We ran DFT-LDA on the (11-20) surface plane of Bi2SbTe (#166) (11.5 Å slab) (remark: doubtful) and found that its work function is 4.56 eV.

When Hf5Te4 (hafnium telluride) (#87) is calculated with MACE-MPA-0 (machine-learned potential), the energy of formation is -0.68 eV per atom.

We ran DFT (PBEsol) on the neutral point defect Sc_Ca in CaScSb (calcium scandium antimonide) (#129) (24-atom host supercell, chemical potentials taken from the elemental phases) and found that its defect formation energy is 0.32 eV.

When the (100) surface plane of Hf-Rh-Co compound Hf3RhCo2 (#65) (4.5 Å slab) is calculated with optPBE-vdW, the density of states within about 0.2 eV of the Fermi level is 0.833 states/eV per atom.

When the (311) surface plane of α-calcium fluoride (9.8 Å slab) is calculated with DFT-LDA, the calculated band gap is 5.91 eV. As measured, bulk CaF2 (Fm-3m) has a band gap of 12.5 eV.

When an isolated sheet of Li2PdBr6 (lithium palladium bromide) (#162) (4L) is calculated with HSE06+D3, the mean distance to the nearest neighbour is 2.513 Å, the height between the outermost atoms is 21.78 Å and the mean spacing of the layers is 6.300 Å.

When AlGa3Sn4Te4 (aluminum gallium tin telluride) (#6) is calculated with rVV10, the calculated band gap is 0.00 eV.

When Te substituting for Se (site 3 of 4) in Nb2WReSe8 (Pmm2) (1 in 16) is calculated with DFT (PBEsol) (remark: doubtful: the cells may differ in a second way, such as a distortion that only some of them made, so their differences needn't come from the stated change), the density of states within about 0.4 eV of the Fermi level is 0.495 states/eV per atom, the net spin moment of the cell is 0.487 μB and the largest spin moment on one atom is 0.245 μB.